DFT results

When Mg2TiCl6 (space group Pnnm) is calculated with r2SCAN+U+rVV10, the theoretical least direct gap is 2.37 eV.
When the (1 1 1) surface plane of Ti<sub>5</sub>NbTe<sub>2</sub> (space group P-4m2, tetragonal) is calculated with r2SCAN+rVV10, the work function is 3.64 eV.
When Ba<sub>4</sub>YBi<sub>2</sub>TaO<sub>12</sub> (space group P2/m, monoclinic) is calculated with r2SCAN, the formation energy is -2.72 eV/atom.
When TaWO<sub>5</sub> (space group C2/c, monoclinic) is calculated with r2SCAN+U, the net magnetic moment is 0.00 μB/atom.